## Ir4/Ru(0001), no reaction with the surface
RPBE results
remark: the same calculation in r2SCAN+rVV10 missed its lab check; a larger cell may hold a lower, longer shape
energy of the heaped or upright form less the flat-lying form: 0.89 eV

## an O vacancy in amorphous Ga-Zn oxide (Ga:Zn = 2:1), 168-atom sample no. 3, Fermi level at the conduction band minimum, against ½O2
DD-PBE0 results
remark: a learned potential made the glass; not checked against measurements
E_f + Em (lowest formation energy, long-range migration barrier), q = +2: 6.15 eV

## a-InGaZnO4 model prepared by cooling at 270 K/ps, Zn atom (bonded to 5 O; 3.07 Å from the defect) at an O vacancy holding one H (charge -1; as H on metal; the missing O was bonded to 2 In, 1 Ga and 1 Zn; nearest metals Zn at 1.8 Å, In at 1.8 Å, Ga at 1.9 Å, In at 2.7 Å and Ga at 3.3 Å)
HSE06 on r²SCAN geometries results
remark: such values missed their lab check; a learned potential made the glass; it may ionize in a larger cell; metals trap two of the electrons, and in HSE06 such forms are almost never as stable as charge +1; includes a lasting rearrangement of the glass
C_Q (e²qQ/h) of ⁶⁷Zn: 10.9 MHz

## HF-induced Si–Si bond scission in the silicon model cluster Si(OH)3–SiH2OH in the aqueous phase, associative pathway, 3 additional explicit waters, etchant concentration 1 mol/L
ωB97M-V/SMD//B3LYP-D4 results
remark: this method missed its lab check
free energy of the product complex with respect to the isolated reactants at 25 °C: -131.2 kJ/mol

## Pca2₁ HfO2 with 3.12% Ca on cation sites, compensated by vacancies on 1.56% of O sites, film orientation (111), -1% biaxial strain, Hf31CaO63 simulation cell, one quasi-random structure
r²SCAN+rVV10 results
mean Z* of Ca: 2.56 e
mean Z* of Hf: 5.17 e
mean Z* of O: -2.59 e

## isolated Al⁰–Pd⁰ atom pair, different orbitals for different spins, lowest state found
scalar-relativistic r²SCAN results
mean-square total spin ⟨S²⟩ at a distance of 1.1 Å: 0.75
mean-square total spin ⟨S²⟩ at a distance of 1.2 Å: 0.76
mean-square total spin ⟨S²⟩ at a distance of 1.3 Å: 0.76
mean-square total spin ⟨S²⟩ at a distance of 1.4 Å: 0.76
mean-square total spin ⟨S²⟩ at a distance of 1.5 Å: 0.76
mean-square total spin ⟨S²⟩ at a distance of 1.6 Å: 0.76

## pseudomorphic Cu overlayer on Zn(0001)
r²SCAN+rVV10 results
remark: this method missed its lab check on wetting
per-atom energy of deposited monolayer 1 relative to the unstrained bulk metal (negative if the film wets the substrate): 0.43 eV
film growth energy per atom for monolayer 2, referenced to the relaxed bulk metal: -0.01 eV
film growth energy per atom for monolayer 3, referenced to the relaxed bulk metal: 0.02 eV
excess surface energy of the monolayer-covered substrate over the bare substrate, bulk-metal reference: 1.19 J m-2
adsorption energy per atom of the first monolayer, free-atom reference (positive = exothermic): 3.71 eV
energy per film atom to move the first monolayer from on top of the substrate to just below its top layer: -0.47 eV

## Pca2₁ ZrO2 with 6.25% Ti on the cation sites, coherently strained (111) film, +2% biaxial, disorder represented by one Zr30Ti2O64 quasirandom cell, single ferroelectric domain, 1-axis long, 3-axis parallel to the fluorite-referenced polarization
LDA results
remark: not checked against measurements
piezoelectric stress constant e33: -2.15 C/m2
piezoelectric stress constant e31: -2.74 C/m2
piezoelectric stress constant e32: -2.47 C/m2
piezoelectric stress constant e15: -0.51 C/m2
piezoelectric stress constant e24: 0.76 C/m2